First-principles data

Task: estimate the HSE06 on r²SCAN geometries result for a Zn atom (bonded to 5 O; 3.77 Å from the defect) at interstitial H (charge +1; as a hydroxyl; nearest metals Zn at 2.5 Å, Zn at 2.6 Å, Zn at 2.6 Å, In at 2.7 Å and In at 3.2 Å) in InGaZnO₄ in a low-density amorphous state at 5.24 g/cm³ (remark: such values missed their lab check; a learned potential made the glass; includes a lasting rearrangement of the glass).
Answer: quadrupole coupling C_Q of ⁶⁷Zn 18.5 MHz